Computed values

Formula  Case  Theory  Remark  Result
hydroxyl-covered β-Ga2O3(010) slab with 5.8 terminal and 5.8 bridging OH per nm² of surface  F atom (in C2F3O2; bonded to C; one of 3 alike) of the adsorbed product of the step OH* + CF3COOH → O2CCF3* + H2O, areal coverage of 0.73 per square nanometer  r2SCAN+rVV10  the product may have lower forms  F-C bond distance 1.34 Å; z − z(top heavy atom of the adsorbate-free surface) 2.4 Å
OH-terminated MgO(111) with a bridging OH density of 13.1 nm⁻²  F atom (bonded to C; accepting an H bond from O; one of 2 alike) of intact adsorbed CF2, areal coverage of 1.09 per square nanometer  r2SCAN+rVV10  at best metastable, as a reacted form is lower  F-C bond distance 1.42 Å; r(H···A) as hydrogen-bond acceptor from O–H 2.19 Å; z − z(top heavy atom of the adsorbate-free surface) 2.3 Å
TaN(100) (cubic, clean, distorted)  F atom (bonded to C; one of 3 alike) of intact adsorbed CF3COOH, areal coverage of 0.65 per square nanometer  r2SCAN+rVV10  the thin slab distorts; the surface is metastable, as it has a lower form  F-C bond distance 1.35 Å; z − z(top heavy atom of the adsorbate-free surface) 2.8 Å
clean W(110) surface  F atom (in CF; bonded to C) of reacted CF3 (split into CF (on W) and 2 × F (on W)), areal coverage of 0.88 per square nanometer  r2SCAN+rVV10  other products may be lower  F-C bond distance 1.36 Å; z − z(top heavy atom of the adsorbate-free surface) 2.6 Å